r2SCAN gives an ordered alloy with Be on 1 of 8 In sites in InP [F-43m] (neutral In7BeP8 cell of symmetry F-43m, in tension along [111], other stresses relaxed) a volume change at 1% tensile strain of 0.4 %, a volume change at 2.5% tensile strain of 1.2 %, a volume change at 5% tensile strain of 2.4 %, a volume change at 7.5% tensile strain of 3.9 %, a volume change at 8.8% tensile strain of 4.6 % and a volume change at 10% tensile strain of 5.6 %.
PBEsol gives the band of the C-H stretch of CH3 bonded to C (one mode per cell) at the reacting site before the step (O)2Hf(NEtMe)2* + H2O → (O)2Hf(NEtMe)(OH)* + HNEtMe (earlier: Hf(NEtMe)4 binds at O-H and loses NEtMe as HNEtMe, then the grafted group loses NEtMe as HNEtMe to another O-H) on amorphous SiO$_2$ with 4.1 OH/nm² (computational cell 1.5 nm² in area) (remark: not checked against measurements; one small patch, and a learned potential made the glass) an IR intensity per cell from the dynamic dipole normal to the surface of 0.1 km/mol.
HSE06 on r²SCAN geometries predicts that an In atom (bonded to 6 O; 3.25 Å from the defect) at an O vacancy holding one H (charge +1; as H on metal; the missing O was bonded to 4 In; nearest metals In at 2.0 Å, In at 2.4 Å, In at 2.5 Å, In at 2.7 Å and Zn at 3.1 Å) in amorphous In-Zn oxide (In:Zn = 5:1) (remark: such values missed their lab check, which had only other elements; a learned potential made the glass) has a ¹¹⁵In quadrupolar coupling constant C_Q of -67 MHz.
rev-vdW-DF2//r²SCAN+rVV10 predicts that EtSH adsorbed on AlN(10-10), with one OH on each top Al and one H on each top N (molecular adsorption, coverage 1.08 nm⁻²) (remark: not checked against measurements; the surface is metastable, as it has a lower form) has an adsorption energy (negative if bound) of -0.43 eV.
r²SCAN+rVV10 on rescaled r²SCAN geometries gives I$_{\mathrm{i}}$ in cubic palladium [Fm$\bar{3}$m] (minimum-energy configuration, I uptake from I2 gas) (remark: not checked against measurements; run without spin, though r2SCAN would give the crystal moments; the small cell strains the interstitial, raising its energy) a heat of solution without zero-point correction of 4.13 eV and a zero-point-corrected dissolution energy (zero-point term from r²SCAN) of 4.15 eV.
r2SCAN gives an H atom (neighbours Ga at 1.54 Å (which has 5 O); nearest O at 2.21 and 2.37 Å) at interstitial H (charge -1; as H on metal; nearest metals Ga at 1.5 Å, Ga at 2.5 Å, Ga at 2.7 Å, In at 2.9 Å and In at 3.2 Å) in amorphous indium gallium zinc oxide with an atomic ratio of In:Ga:Zn = 2:3:1 (remark: such values missed their lab check, which had only other elements; a learned potential made the glass; usually not the lowest form at this charge) a NQCC C_Q for ²H of 0.079 MHz and a η (EFG) of 0.05.
PBEsol on rescaled r²SCAN geometries gives a free-standing 1.69 nm thick (111) film of cubic hafnium nitride [Fm$\bar{3}$m] (13-layer slab, Hf-terminated on both sides) (remark: not checked against measurements) an energy per atom relative to the bulk crystal at 0 K (excess atoms referenced to Hf metal) of 0.177 eV/atom and a 0 K surface excess energy per nominal area with a metallic Hf reservoir for off-stoichiometric atoms of 2.12 J m-2.
optB88-vdW//rev-vdW-DF2 predicts that the reaction Co(CH$_2$CHCH$_2$)(CO)$_3$* → Co(CO)$_3$* + CH$_2$CHCH$_2$* on Co/Si-terminated CoSi(100) precovered with 2.6 CH$_2$CHCH$_2$ per nm² (slab area 1.56 × 10⁻¹⁴ cm² per cell) (remark: the same calculation in rev-vdW-DF2 missed its lab check on clean surfaces' barriers) has a barrier height from the adsorbed reactant to the transition state of 1.12 eV and a coverage-induced shift of the transition-state energy from its clean-surface value, both relative to the gas phase of 0.42 eV.
rev-vdW-DF2//r²SCAN+rVV10 predicts that diamond(111), with one H on each top C atom, after replacing 9.1 H per nm² by Cl (0.88 nm² cell) (remark: r2SCAN+rVV10 missed its lab check on level shifts) has a modification-induced vacuum level shift, measured against the potential deep inside the slab of 2.09 eV.
HSE06 on r²SCAN+rVV10 geometries predicts that Be-doped polar orthorhombic HfO$_2$ (Pca2₁) with Be on 3.12% of cation sites and charge-compensating vacancies on 1.56% of O sites (film orientation (111), 0% biaxial strain, single quasi-random Hf$_{31}$BeO$_{63}$ supercell, lowest unconstrained path located for switching 32 formula units) has a theoretical band gap (at the transition state) of 6.0 eV.
LC-ωPBE-D3(BJ)/SMD//B3LYP-D4 with no outer waters gives the aqueous conversion of [Ni(C10H13N2O8)]⁻ (distorted octahedral, triplet, ligand bound by 2 amine N and 4 carboxyl O, protonated at carboxyl O) to [Ni(C10H13N2O8)(H2O)]⁻ (octahedral, triplet, ligand bound by 2 amine N and 3 carboxyl O, protonated at carboxyl O) (balanced by liquid water; ligand, in any protonation state: ethylenediaminetetraacetate) (remark: not checked against measurements) a ΔG°(25 °C) of 10.0 kJ/mol.
HSE06 on r²SCAN geometries gives an In atom (neighbours O at 2.14, 2.16, 2.19, 2.26, 2.32 and 2.37 Å; nearest metal Zn at 3.03 Å; 2.49 Å from the defect) at interstitial H (charge +1; as a hydroxyl; nearest metals Zn at 2.3 Å, In at 2.5 Å, In at 2.5 Å, In at 2.7 Å and In at 2.8 Å) in a-InZnO (In:Zn = 1:3) (remark: such values missed their lab check, which had only other elements; a learned potential made the glass) a ¹¹⁵In quadrupolar coupling constant C_Q of 36 MHz and a η (EFG) of 0.37.
HSE06 predicts that an N vacancy near the interface of Si2N2O on Si(001) (2.4 Å into the amorphous Si2N2O from interface 1, at a site bonded to 3 Si) (remark: one site in one model) has a net spin magnetic moment in charge state 0 of 1 Bohr magnetons, a d(Si–Si), shortest across the vacancy in the 0 charge state of 2.40 Å and a Hirshfeld spin moment of the Si atom carrying the most spin, charge state 0 of 0.38 Bohr magnetons.
optB88-vdW//rev-vdW-DF2 predicts that the reaction Mo(CH2CHCH2)Cp(CO)2* + O* → Mo(CH2CHCH2)(CO)2* + cyclo[CH(O)CHCHCHCH]* on Mo(321) precovered with 10.8 O per nm² (1.67 nm² cell) (remark: the same calculation in rev-vdW-DF2 missed its lab check on clean surfaces' barriers; the barrier may be far too high, as the path may not begin at the reactant's lowest pose; the clean surface was searched harder than the layer; only an estimate, as no saddle converged; it binds differently on the clean surface; the clean surface's cell may differ in width; the clean surface's value is doubtful) has a coverage-induced shift of the transition-state energy from its clean-surface value, both relative to the gas phase of 5.62 eV.
LDA predicts that cation-deficient wurtzite Al$_{0.75}$Sc$_{0.25}$N with 2.08% of cation sites vacant to compensate Si on 6.25% of cation sites (film orientation (0001), +1% biaxial strain, single quasi-random Al$_{32}$Sc$_{12}$Si$_3$N$_{48}$ supercell, lowest unconstrained path located for switching 48 formula units) (remark: not checked against measurements) has a ferroelectric switching energy barrier of 61.5 meV per formula unit.
transition-state theory with Eckart tunneling on ωB97M-V//ωB97X-D3(BJ) predicts that the gas-phase silylation Cu(iPr-amd) + SiHCl3 → Cu(SiCl3) + HiPr-amd (HiPr-amd: N,N'-diisopropylacetamidine, iPr-amd: N,N'-diisopropylacetamidinate) (remark: not checked against measurements; overstated, as the saddle lies below the reactants; the pair may be trapped as a complex) has a log10 of the fraction of collisions leading to reaction at 100 °C (high-pressure limit) of -2.1, a log10 of the fraction of collisions leading to reaction at 200 °C (high-pressure limit) of -3.0, a log10 of the fraction of collisions leading to reaction at 300 °C (high-pressure limit) of -3.6 and a log10 of the fraction of collisions leading to reaction at 400 °C (high-pressure limit) of -3.9.